According to DFT-HSE06, a V_O–2F complex near the o-HfO₂(100)/a-SiO₂ interface (at a depth of 0.7 Å in orthorhombic HfO₂, measured from interface 1) (remark: one site in one model; a metastable level; this method missed its lab check) has an E(-1/-2) − E_v, orthorhombic HfO₂ of 5.39 eV.